ωB97X-D3(BJ) run on gas-phase reaction Si(CH3)2(N(CH3)2)2 + SiF(OSiH3)3 → SiF(CH3)2(N(CH3)2) + Si(OSiH3)3(N(CH3)2), second reactant: a molecular model of a fluoride; surface modeled: silica finished: distance between the Si and N atoms of the reacting bond in the first reactant = 1.73 Å, Mayer bond index for the Si-N bond that reacts in the first reactant = 1.09, Si partial charge in the first reactant (Hirshfeld scheme) = 0.43 e, second reactant's reacting Si–F bond length = 1.58 Å, Mayer bond order of the reacting Si-F bond in the second reactant = 1.22, Hirshfeld partial charge on Si at the reaction site of the second reactant = 0.63 e
B3LYP-D4/C-PCM run on the third intermediate in the aqueous cleavage of the Si-N bond of Si(NH2)2-NH in the ring Si(NH2)2NH(SiH2NH) (a cluster model of silicon nitride) by acid hydrolysis with H3O⁺, 3 further explicit waters, etchant at 1 mol/L, associative path; at this point: adduct finished: Si(central)–N(leaving) bond length = 1.838 Å, new Si–O bond length = 1.654 Å, ∠(new ligand–central atom–leaving group) = 102 °